DFT results

amorphous SiO2 with 4.1 OH per nm², reaction [CH3O3S]* + Ru(tmm)(CO)3 → [CH3O3S]Ru(tmm)(CO)2* + CO (Ru(tmm)(CO)3 = tricarbonyl(trimethylenemethane)ruthenium) at a full inhibitor layer of methanesulfonic acid (bound by MeSO3H + OH* → CH3SO3* + H2O; 3.4 per nm²), less one molecule per cell,, 1.45 nm² cell by r²SCAN+rVV10 (remark: not checked against measurements; an unconfirmed saddle; one patch of a glass that a learned potential made; the slab has a lower form) → transition-state energy relative to the separated reactants 1.25 eV, surface reaction barrier starting from the adsorbed state 2.09 eV